Simulation summary

Formula; Space group; System; Method; Result
Ba4InI3; P2/c, no. 13; -; r²SCAN+rVV10; average volume per atom 44.4 A^3/atom
MgHgSeS; R3m; interstitial Cl; r²SCAN+rVV10, against HSE06's band edges; "donor ionization energy 0.62 eV; acceptor transition level relative to the valence band maximum 0.62 eV; distance of the deepest charge transition level from the closer band edge 0.62 eV"